Compound	System	Functional	Remark	Interatomic distance between bonded N and C atoms [Å]	Interatomic distance between bonded N and Sn atoms [Å]	Height h above the top non-H atom of the adsorbate-free slab [Å]
a-HfO<sub>2</sub> (6.7 OH/nm²)	N atom (in C8H25N4Sn; bonded to 2 C and Sn) of reacted Sn(NMe2)4 (turned into C8H25N4Sn (with H from the slab, on Hf and O)), at a coverage of 0.84/nm²	r2SCAN+rVV10	one small patch, and a learned potential made the glass; other products may be lower	1.44	2.07	2.2